Computed values

Compound  lab value  Functional  Remark  Result
P21/c Ba3As14 (001) deposited on Immm LiC (011)  -  r2SCAN+rVV10 with HSE06 band edges  -  valence offset (film less substrate) 0.19 eV; conduction offset (film less substrate) -2.70 eV
Pnma LaYO3 (110) deposited on P63/mmc InGaO3 (0001)  -  r2SCAN+rVV10 with HSE06 band edges  -  valence offset (film less substrate) 0.64 eV; conduction offset (film less substrate) 3.69 eV
F-43m ZnS (110) deposited on Fd-3m Si (110)  the interface of Si with ZnS: valence band offset 1.7 eV (in size, (001) face, Si(001) substrate)  r2SCAN+rVV10  -  valence offset (film less substrate) -1.41 eV
I-42d CuAlTe2 (110) deposited on F-43m InP (110)  -  r2SCAN+rVV10 with dielectric-dependent hybrid r2SCAN band edges  -  valence offset (film less substrate) 0.49 eV
I4/mmm SnF4 (001) deposited on Pnma PbBi2S4 (001)  -  r2SCAN+rVV10 with HSE06 band edges  -  valence offset (film less substrate) -5.18 eV
P42/nmc HfO2 (100) deposited on C2/c Bi2Se3O10 (100)  -  r2SCAN+rVV10 with HSE06 band edges  -  valence offset (film less substrate) 0.45 eV
Fm-3m YN (100) deposited on I4/mmm Ca4Bi2O (001)  -  r2SCAN+rVV10 with HSE06 band edges  -  valence offset (film less substrate) -0.93 eV; conduction offset (film less substrate) -0.79 eV
F-43m AlSb (110) deposited on P4mm PbTiO3 (210)  -  r2SCAN+rVV10 with HSE06 band edges  -  valence offset (film less substrate) 2.26 eV; conduction offset (film less substrate) 0.95 eV
Fm-3m Rb2Se (111) deposited on Cmcm BaPdS2 (110)  -  r2SCAN+rVV10 with HSE06 band edges  -  valence offset (film less substrate) -0.06 eV; conduction offset (film less substrate) 1.37 eV
I-42d AgAlSe2 (110) deposited on I-42d CdGeAs2 (110), fit 3  -  r2SCAN+rVV10  this method missed its lab check  valence offset (film less substrate) -0.87 eV; conduction offset (film less substrate) 0.78 eV
Ia-3 Dy2O3 (110) deposited on Fd-3m MgSc2S4 (110)  -  r2SCAN+rVV10 with HSE06 band edges  4f levels left out  valence offset (film less substrate) -0.89 eV; conduction offset (film less substrate) 2.00 eV
P-4m2 InGaP2(112) [zincblende (110)] on P-4m2 InGaAs2(112) [zincblende (110)], fit 2  -  r2SCAN+rVV10 with HSE06 band edges  not checked against measurements  valence offset (film less substrate) -0.51 eV; conduction offset (film less substrate) 0.71 eV